DFT results

compound  space group  case  theory  result
C10H7N3  P-1  +1.2% biaxial strain in the (010) plane  PET-MAD-S 1.6+D3(BJ) (machine-learned potential)  energy relative to the unstrained cell 0.145 meV/atom; mean in-plane stress, positive in tension 0.220 GPa
ordered InP₀.₈Sb₀.₂  I4̄m2  +1.5% uniaxial strain along [001], other dimensions held  PBEsol  energy relative to the unstrained cell 1.533 meV/atom; uniaxial stress, positive in tension 1.231 GPa